DFT results

crystal	symmetry	case	theory	remark	result	experimental value
scheelite-type YTaO4	-	interstitial Ta	r2SCAN with HSE06 band edges	further charges may be stable	zero phonon line (hole capture at charge +3) 3.07 eV; relaxation energy (hole capture at charge +3) 1.06 eV; mean phonon energy (hole capture at charge +3) 68 meV; lower bound on the Huang Rhys factor (hole capture at charge +3) 15.6; classical barrier to nonradiative capture (hole capture at charge +3) 0.95 eV; emission peak if radiative (hole capture at charge +3) 2.01 eV	-
GeNF(010)	Cmc21	F-terminated, with Ge beneath, from the bulk band edges	DFT-HSE06	-	electron affinity 5.30 eV	-
hexagonal La2O3	-	Ge-for-La substitution paired with a N-for-O substitution	DFT-HSE06	Ge_La–N_O(+8) may not be converged	net spin moment (charge +8) 0 μB	-
Tb16B4Br23(001)	C2/m	terminated by Br (out of 3 Br), with 2 Br (out of 3 Br) and 2 Tb beneath	r2SCAN+rVV10	-	work function 3.95 eV	-
BaAu2GeS4	C2221	(011) surface, ending in AuS over 3 S, from the bulk band edges	DFT-r2SCAN	-	electron affinity 4.27 eV	-
BaSnS3	Pnma	Sb-for-Sn substitution, in the growth that favours it most	r2SCAN+rVV10 with HSE06 band edges	-	formation energy with Fermi level in mid gap 0.28 eV	-
C20H44Li2N4	P-1	Li-site vacancy	r2SCAN+rVV10 with HSE06 band edges	-	zero phonon line (electron capture at charge 0) 2.70 eV; relaxation energy (electron capture at charge 0) 0.25 eV; mean phonon energy (electron capture at charge 0) 118 meV; classical barrier to nonradiative capture (electron capture at charge 0) 5.98 eV; emission peak if radiative (electron capture at charge 0) 2.45 eV; emission width at 300 K (electron capture at charge 0) 0.41 eV	-
Nb	-	Nb-vacancy-assisted migration of Nb-site Ta	DFT-r2SCAN	-	migration barrier (in all three dimensions) 0.57 eV; top of the highest hop in which the guest moves 0.57 eV; activation energy of diffusion 3.39 eV; vacancy formation energy 2.82 eV; solute-vacancy binding energy (positive if they attract) 0.01 eV	Nb (Im-3m): activation energy of diffusion = 99.3 kcal/mol, or 4.31 eV (for Ta)
Ag2AlBSe4	I-4	Al vacancy, in the growth that favours it most	r2SCAN with HSE06 band edges	further charges may be stable	formation energy with Fermi level at valence band top (charge +3) 1.15 eV; formation energy with Fermi level at valence band top (charge +2) 1.01 eV; formation energy with Fermi level at valence band top (charge +1) 1.41 eV; formation energy with Fermi level at valence band top (charge -3) 4.70 eV	-
CdInAsS	R3m	Sn on In's site	DD-RSH-CAM	-	transition level above valence band (+1/0) 1.09 eV; transition level below conduction band (+1/0) 0.00 eV	-
anatase TiO2	I41/amd	-	DFT-r2SCAN	-	energy above hull 0.0 meV/atom; cohesive energy 6.78 eV/atom; density 3.88 g/cm³	cohesive energy = 6.5625 eV per atom (anatase, 0 K), density = 3.9 g/cm³ (anatase)
MgSe2O5	Pbcn	Mg-site vacancy	r2SCAN with HSE06 band edges	-	zero phonon line (electron capture at charge -1) 3.16 eV; relaxation energy (electron capture at charge -1) 1.34 eV; mean phonon energy (electron capture at charge -1) 56 meV; lower bound on the Huang Rhys factor (electron capture at charge -1) 24.2; classical barrier to nonradiative capture (electron capture at charge -1) 0.61 eV; emission peak if radiative (electron capture at charge -1) 1.82 eV	-
defect chalcopyrite ZnGa2Se4	I-4	Ga on Zn's site	DFT-HSE06	-	transition level above valence band (+1/0) 2.49 eV; transition level below conduction band (+1/0) 0.03 eV	-
L-Mg2NF	-	C-for-N substitution, in the growth that favours it most	r2SCAN with HSE06 band edges	further charges may be stable	formation energy with Fermi level in mid gap 2.35 eV	-
D019 WCo3	P63/mmc	dilute limit of V doping	DFT-r2SCAN	it replaces W; with a chemical potential of 0.0 eV for the replaced atom	heat of solution from its element -0.38 eV	-
orthorhombic SiP	Cmc21	P-site vacancy, site 4a at 0 0.11 0.35, in the growth that favours it most	r2SCAN+rVV10 with HSE06 band edges	-	formation energy with Fermi level in mid gap 2.31 eV	-